ReTeS [F-43m] / r²SCAN / nearest neighbours (Re–S): 2.33 Å / nearest neighbours (Re–Te): 2.82 Å
Ba2NCl [R-3m] / r2SCAN+rVV10 / nearest neighbours (Ba–N): 2.78 Å / nearest neighbours (Ba–Cl): 3.30 Å
Sr3ZnPdO6 [R-3c] / r²SCAN / nearest neighbours (Pd–O): 2.01 Å / nearest neighbours (Zn–O): 2.19 Å / nearest neighbours (Sr–O): 2.48 Å
Ba3SrZn2W2O12 [R3m] / r²SCAN / nearest neighbours (W–O): 1.92 Å / nearest neighbours (Zn–O): 2.10 Å / nearest neighbours (Sr–O): 2.83 Å / nearest neighbours (Ba–O): 2.84 Å
Cu2In2Se3S [C2] / r²SCAN / nearest neighbours (Cu–S): 2.27 Å / nearest neighbours (Cu–Se): 2.43 Å / nearest neighbours (In–S): 2.52 Å
La2CuP2O [C2/m] / r²SCAN / nearest neighbours (P–P): 2.22 Å / nearest neighbours (Cu–P): 2.31 Å / nearest neighbours (La–O): 2.37 Å
Ba2Y(CO3)2F3 [Pbcn] / r²SCAN / nearest neighbours (C–O): 1.27 Å / nearest neighbours (Y–F): 2.28 Å / nearest neighbours (Ba–F): 2.58 Å
LaAgP4O12 [P2_1/c] / r²SCAN / nearest neighbours (P–O): 1.49 Å / nearest neighbours (La–O): 2.45 Å / nearest neighbours (Ag–O): 2.48 Å